Computed values

(SF3)(BF4) (P31c) / BSE on r²SCAN / X-ray linear dichroism (XLD) at the sulfur K edge: 2.14 Mb / redshift of the first sulfur K-edge peak from the conduction band onset by the Bethe-Salpeter equation: 7.9 eV
SOF2 (Pmn21) / BSE on r²SCAN / X-ray linear dichroism (XLD) at the sulfur K edge: 1.83 Mb / redshift of the first sulfur K-edge peak from the conduction band onset by the Bethe-Salpeter equation: 7.0 eV